Simulation summary

crystal & case & method & remark & result \\
\hline
interstitial oxygen in amorphous gallium zinc oxide (Ga:Zn = 1:2) & site stable as a peroxide ion at charge 0, where one O sits 1.96 Å from Zn and 1.98 Å from Ga and the other 1.89 Å from Ga and 2.08 Å from Zn & DFT (r2SCAN) & a learned potential made the glass; not checked against measurements, and a related check on crystals missed; a single hole may be bound too weakly; one site in one model; the holes would rather be in the valence band & effective correlation energy U 0.75 eV \\
near-interfacial V_O center in the SiO$_{2}$ (amorphous)/β-Ga$_{2}$O$_{3}$(010) stack & distance to interface 1 = 5.8 Å, in a-SiO$_{2}$, Si coordination number 2 & HISS & one site in one model; includes a wider rearrangement of the stack; not converged with the cell's size; the same calculation in HSE06 missed its lab check & effective U for charge state +1 -1.18 eV \\